Calculated properties

NbSi3C2Ge2 in P3m1, P = 6 GPa / DFT (PBEsol) / D(E) averaged from about 0.4 eV below to about 0.4 eV above EF: 0.364 states/eV per atom